Calculated properties

HSE (33% exact exchange) with PBEsol spin-orbit shift run on crystal of ZnSe with nitrogen doping of 10^18 per cm³, thermally annealed at 800 °C following 800 °C growth at anion share 0 under hydrogen at 10^0 bar finished: acceptor ionization energy = 0.0820 eV
VASP (PBEsol) run on CuGaSe2 doped to 10^16.5 cm⁻³ with potassium and prepared at a growth temperature of 350 °C, a copper share of 1 and an anion share of 1 finished: acceptor ionization energy = 0.0408 eV, log10 of the compensating charge concentration in cm⁻³ = 16.83, supersaturation of the dopant = 1.14 eV
HSE (33% exact exchange) with charged-cell correction run on crystal of GaP with magnesium doping of 10^18.4 per cm³, thermally annealed at 550 °C following 950 °C growth at anion share 0.5 under hydrogen at 10^−1 bar finished: acceptor ionization energy = 0.0392 eV
HSE06 with charged-cell correction run on 4H polytype of SiC containing 10^17.8 Al dopant atoms/cm³ after 1600 °C growth in a 10^−1 bar hydrogen ambient with anion share 1 followed by annealing at 1200 °C (remark: hydrogen from H2 or its compound with the anion, whichever gives it the lower chemical potential) finished: acceptor ionization energy = 0.213 eV
VASP (PBEsol with hybrid band edges) run on GeO2–SnO2 alloy (45% SnO2) doped with Al to 10^16 cm⁻³ and grown at 1300 °C at anion share 1 finished: acceptor ionization energy = 0.632 eV
HSE06 with PBEsol spin-orbit shift run on MoS2–WS2 alloy (20% WS2) doped with Nb to 10^20.26 cm⁻³ and grown at 1100 °C at anion share 0.9 finished: acceptor ionization energy = 0.169 eV
HSE06 with charged-cell correction run on 4H-SiC, doped with 10^20.5 cm⁻³ Al and 10^19.8 cm⁻³ Ge, grown at 2200 °C with anion share 1 finished: acceptor ionization energy = 0.213 eV
HSE06 with charged-cell correction run on Nb-doped WS2 (10^20.6 cm⁻³) grown at 1100 °C with an anion share of 0.4 finished: acceptor ionization energy = 0.177 eV
VASP (PBEsol with hybrid band edges) run on magnesium-doped c-GaN with a doping level of 10^15.2 cm⁻³, grown in 10^−1 bar of hydrogen at 960 °C (anion share 1) and post-annealed at 800 °C (remark: hydrogen from H2 or its compound with the anion, whichever gives it the lower chemical potential) finished: acceptor ionization energy = 0.127 eV
HSE (25% exact exchange in Si, 33% in Ge) run on silicon containing 10^20.4 boron atoms per cm³ and grown at 1000 °C finished: acceptor ionization energy = 0.0283 eV
VASP (PBEsol) run on ZnO, doped with 10^15 cm⁻³ Li, grown at 1000 °C with anion share 0.8 and 10^0 bar of hydrogen, annealed at 800 °C (remark: hydrogen from H2 or its compound with the anion, whichever gives it the lower chemical potential) finished: acceptor ionization energy = 0.234 eV
HSE06 with charged-cell correction run on Nb-doped MoSe2 (10^19.8 cm⁻³) grown at 1100 °C with an anion share of 0.65 finished: acceptor ionization energy = 0.151 eV
VASP (PBEsol) run on CuInSe2–CuGaSe2 alloy (30% CuGaSe2) doped with Zn to 10^17 cm⁻³ and grown at 350 °C at anion share 1 and copper share 0.8 finished: acceptor ionization energy = 0.0393 eV, supersaturation of the dopant = -0.537 eV
VASP (PBEsol with hybrid band edges) run on AlN doped with magnesium (10^16.2 atoms/cm³) and indium (10^19 atoms/cm³) and grown in 10^0 bar of hydrogen at 1100 °C and anion share 1 (remark: hydrogen from H2 or its compound with the anion, whichever gives it the lower chemical potential) finished: acceptor ionization energy = 1.22 eV
VASP (PBEsol) run on N-doped Cu2O (10^15.1 cm⁻³) grown at 700 °C with an anion share of 1 finished: acceptor ionization energy = 0.145 eV
HSE06 with charged-cell correction run on Nb-doped MoTe2 (10^20.7 cm⁻³) grown at 800 °C with an anion share of 0.6 finished: acceptor ionization energy = 0.108 eV
VASP (PBEsol) run on GaAs with 6% AlAs, doped with 10^20 cm⁻³ Be, grown at 900 °C with anion share 0.7 and 10^−1 bar of hydrogen, annealed at 400 °C finished: acceptor ionization energy = 0.0224 eV
HSE (25% exact exchange, 33% in cubic BN) run on BAs–BP alloy (25% BP) doped with Si to 10^17.44 cm⁻³ and grown at 900 °C at anion share 0 finished: acceptor ionization energy = 0.0573 eV
HSE (25% exact exchange, 33% in cubic BN) run on beryllium-doped c-BN grown at 1700 °C (anion share 1) with a doping level of 10^19.4 cm⁻³ finished: acceptor ionization energy = 0.251 eV
HSE (33% exact exchange) with charged-cell correction run on crystal of GeO2 with gallium doping of 10^15.1 per cm³, thermally annealed at 950 °C following 950 °C growth at anion share 1 under hydrogen at 10^0 bar (remark: hydrogen from H2 or its compound with the anion, whichever gives it the lower chemical potential) finished: acceptor ionization energy = 0.682 eV
HSE (33% exact exchange) with PBEsol spin-orbit shift run on GaAs with 43% AlAs, doped with 10^18.2 cm⁻³ Mg, grown at 800 °C with anion share 0.5 finished: acceptor ionization energy = 0.0433 eV
VASP (PBEsol with hybrid band edges) run on ZnSe–ZnTe alloy (15% ZnTe) doped with Li to 10^15.87 cm⁻³ and grown at 1000 °C at anion share 0.9 finished: acceptor ionization energy = 0.0764 eV
VASP (PBEsol with hybrid band edges) run on Mg-doped AlN (10^16 cm⁻³) grown at 1400 °C with an anion share of 1 finished: acceptor ionization energy = 1.22 eV
HSE (33% exact exchange) with charged-cell correction run on GaAs + 40% GaP (dopants: Be 10^17.9/cm³ and Sb 10^20.5/cm³, growth conditions: 1000 °C and anion share 0.5) finished: acceptor ionization energy = 0.0280 eV
Our DFT code (r2SCAN) run on crystal of Ga2O3 with magnesium doping of 10^18 per cm³, thermally annealed at 950 °C following 1000 °C growth at anion share 0.67 under hydrogen at 10^0 bar (remark: hydrogen from H2 or its compound with the anion, whichever gives it the lower chemical potential) finished: acceptor ionization energy = 0.385 eV
HSE (33% exact exchange) with charged-cell correction run on 475 °C-annealed GaAs with a GaP content of 42% and zinc doping of 10^19.3 cm⁻³ (growth conditions: 1000 °C, anion share 0.6, 10^−1 bar hydrogen) finished: acceptor ionization energy = 0.0336 eV
HSE06 defect energies with PBEsol spin-orbit shift run on Cd-doped InSe (10^18 cm⁻³) grown at 650 °C with an anion share of 1 finished: acceptor ionization energy = 0.137 eV
HSE (33% exact exchange) run on ZnTe, doped with 10^18.3 cm⁻³ Li, grown at 1000 °C with anion share 0.95 finished: acceptor ionization energy = 0.0447 eV
HSE06 with charged-cell correction run on Ta-doped WSe2 (10^20.6 cm⁻³) grown at 950 °C with an anion share of 0.6 finished: acceptor ionization energy = 0.151 eV
VASP (PBEsol) run on CuGaO2 doped to 10^20.7 cm⁻³ with magnesium and prepared at a growth temperature of 1000 °C, a copper share of 1 and an anion share of 0.6 finished: acceptor ionization energy = 0.452 eV, log10 of the compensating charge concentration in cm⁻³ = 16.95
HSE (25% exact exchange, 33% in cubic BN) run on 900 °C-annealed BAs with a BP content of 15% and beryllium doping of 10^18.65 cm⁻³ (growth conditions: 900 °C, anion share 0.5, 10^−2 bar hydrogen) finished: acceptor ionization energy = 0.0538 eV
VASP (PBEsol with hybrid band edges) run on GaN–AlN alloy (5% AlN) doped with Mg to 10^15 cm⁻³ and grown at 750 °C at anion share 1 finished: acceptor ionization energy = 0.564 eV